## m-hafnium oxide, B_{Hf}, charge 0, spin 1/2, about C1 symmetry, nucleus: Hf with 7 O at 2.03 to 2.23 Å, 2.23 Å from the atom with the most spin
HSE06 hybrid DFT results
remark: the isotropic part lacks core polarization
isotropic hyperfine coupling constant of ¹⁷⁷Hf: -10.8 MHz
b(¹⁷⁷Hf) in A∥ = a + 2b: -0.71 MHz